{"compound": "K₂TlVSe₄(1 0 0) surface", "space_group": "I4̄2m, #121", "system": "7.8 Å slab", "method": "HSE06", "conduction band minimum below the vacuum level [eV]": 3.6}
{"compound": "BeZnS2", "space_group": "Pna21", "system": "(100) surface, 6.2 Å film", "method": "WC", "conduction band minimum below the vacuum level [eV]": 3.2}
{"compound": "CuAlTe2", "system": "sheet", "method": "r2SCAN", "conduction band minimum below the vacuum level [eV]": 3.3}
{"compound": "RbHS(0 1 0) surface", "space_group": "P2₁/m, #11", "system": "15.1 Å slab", "method": "HSE12s", "conduction band minimum below the vacuum level [eV]": 1.4}
{"compound": "ScInN2", "space_group": "Pmc21", "system": "(010) surface, 12.2 Å film", "method": "HISS", "conduction band minimum below the vacuum level [eV]": 3.4}
{"compound": "K2AgVS4", "space_group": "Fddd", "system": "(010) surface, 9.6 Å film", "method": "PBEsol", "conduction band minimum below the vacuum level [eV]": 4.3}
{"compound": "TeSe2", "space_group": "C2", "system": "sheet, 5 layers", "method": "LDA", "conduction band minimum below the vacuum level [eV]": 4.3}
{"compound": "Sc₂InN₃(0 1 0) surface", "space_group": "Pmmn, #59", "system": "6.8 Å slab", "method": "HSE06", "conduction band minimum below the vacuum level [eV]": 2.2}
{"compound": "RbNbAsO5Cl", "space_group": "P4/nmm", "system": "(100) surface, 13.4 Å film", "method": "HSE06", "conduction band minimum below the vacuum level [eV]": 3.6}
{"compound": "Ga₂NP(0 1 0) surface", "space_group": "Cm, #8", "system": "3.5 Å slab", "method": "r2SCAN", "conduction band minimum below the vacuum level [eV]": 3.1}
{"compound": "layered perovskite Sr₂TiO₄(1 0 0) surface", "system": "5.8 Å slab", "method": "HSE06", "conduction band minimum below the vacuum level [eV]": 1.3}
{"compound": "Li₂PbO₃", "system": "thin (010)-oriented layer, thickness: approx. 14 Å", "method": "vdW-DF-cx", "conduction band minimum below the vacuum level [eV]": 4.4}
{"compound": "Sr₂AsI(112̄0) surface", "space_group": "R3̄m, #166", "system": "9.1 Å slab", "method": "EV93", "conduction band minimum below the vacuum level [eV]": 2.1}
{"compound": "Hf5SSe9", "space_group": "Cm", "system": "sheet, 2 layers", "method": "r2SCAN+D3(BJ)", "conduction band minimum below the vacuum level [eV]": 5.0}
{"compound": "LiInS₂(1 0 0) surface", "space_group": "Pna2₁, #33", "system": "3.4 Å slab", "method": "r2SCAN+D3(BJ)-ATM", "conduction band minimum below the vacuum level [eV]": 3.5}
{"compound": "Zn₂Ge₃O₈(1 0 0) surface", "space_group": "C2/m, #12", "system": "9.6 Å slab", "method": "HSE06", "conduction band minimum below the vacuum level [eV]": 2.9}
{"compound": "Fr2SnI4", "system": "(100) film, about 12 Å thick (on the ordered crystal's own axes)", "method": "PBEsol", "conduction band minimum below the vacuum level [eV]": 3.3}
{"compound": "K₂YO₆I(1 1 0) surface", "space_group": "Fm3̄m, #225", "system": "5.8 Å slab", "method": "PBEsol", "conduction band minimum below the vacuum level [eV]": 3.6}
{"compound": "In₂GaAlS₆(0 1 0) surface", "space_group": "C2/c, #15", "system": "7.8 Å slab", "method": "r2SCAN", "conduction band minimum below the vacuum level [eV]": 4.9}
{"compound": "ReSTe", "space_group": "P1̄, #2", "system": "two-dimensional structure, 3-layer stack", "method": "LDA", "conduction band minimum below the vacuum level [eV]": 4.3}
{"compound": "CsBr₃(112̄0) surface", "space_group": "R3̄m, #166", "system": "6.4 Å slab", "method": "r2SCAN", "conduction band minimum below the vacuum level [eV]": 4.5}
{"compound": "K₂Ag₂GeS₄(0 0 1) surface", "space_group": "Fddd, #70", "system": "15.5 Å slab", "method": "LDA", "conduction band minimum below the vacuum level [eV]": 3.4}
{"compound": "ordered SnS₀.₂Te₀.₈(112̄0) surface", "space_group": "R3̄m, #166", "system": "8.8 Å slab", "method": "TASK", "conduction band minimum below the vacuum level [eV]": 3.3}
{"compound": "MgMnBi₂S₄Br₂(0 1 0) surface", "space_group": "C2/m, #12", "system": "7.8 Å slab", "method": "r2SCAN", "remark": "not the ground state", "conduction band minimum below the vacuum level [eV]": 3.9}
{"compound": "Sc₂S₃(101̄0) surface", "space_group": "R3̄c, #167", "system": "3.7 Å slab", "method": "r2SCAN", "conduction band minimum below the vacuum level [eV]": 3.9}
{"compound": "SbAsTe₃", "space_group": "C2/m, #12", "system": "two-dimensional structure, 2-layer stack", "method": "HSE03", "conduction band minimum below the vacuum level [eV]": 4.2}
{"compound": "laurionite-type SrHOI(0 1 0) surface", "system": "8.4 Å slab", "method": "r2SCAN", "conduction band minimum below the vacuum level [eV]": 1.3}
{"compound": "CsCu₅Se₃(1 0 0) surface", "space_group": "Pmma, #51", "system": "14.9 Å slab", "method": "r2SCAN", "conduction band minimum below the vacuum level [eV]": 4.1}
{"compound": "AlBN₂(112̄0) surface", "space_group": "R3m, #160", "system": "7.1 Å slab", "method": "HSE06", "conduction band minimum below the vacuum level [eV]": 2.2}
{"compound": "CaO2", "system": "(001) film, about 14 Å thick", "method": "HSE06", "conduction band minimum below the vacuum level [eV]": 1.0}
{"compound": "Ga3PAs2", "space_group": "C2", "system": "(100) surface, 11.8 Å film", "method": "MS0", "conduction band minimum below the vacuum level [eV]": 4.0}
{"compound": "AlGeTe₃", "space_group": "P3̄1m, #162", "system": "two-dimensional structure, 1L", "method": "PBEsol+D3(BJ)", "conduction band minimum below the vacuum level [eV]": 3.9}